Calculated properties

With RPBE, we obtain for one Mo adatom on TiN(111) fully covered with NH at the bulk-continuation N sites (no reaction with the surface) (remark: the same calculation in r2SCAN+rVV10 missed its lab check; rests on an intact structure that is metastable against reacting with the surface; an idealized termination) an adsorption energy relative to the isolated gas-phase atom (positive = exothermic) of 2.47 eV. With rev-vdW-DF2, we obtain for a single rhenium adatom on the hydrogen-terminated (111) surface of silicon (one hydrogen atom per top-layer atom) (surface reactions not excluded) (remark: the same calculation in r2SCAN+rVV10 missed its lab check; it reacts with the surface, and a lower structure may well be missing) an adsorption energy relative to the isolated gas-phase atom (positive = exothermic) of 4.63 eV. Calculations on a single W adatom on α-cristobalite SiO2(101) with 4.9 F per nm² (no reaction with the surface) with GGA-PBEsol (remark: the same calculation in r2SCAN+rVV10 missed its lab check; rests on an intact structure that is metastable against reacting with the surface) yield an adsorption energy relative to the isolated gas-phase atom (positive = exothermic) of 0.08 eV. Calculations on Ir/α-Al2O3(0001) (single adatom, clean surface) (no reaction with the surface) with HSE06+D3(BJ)//r2SCAN+rVV10 (remark: the same calculation in r2SCAN+rVV10 missed its lab check) yield an adsorption energy relative to the isolated gas-phase atom (positive = exothermic) of 2.04 eV.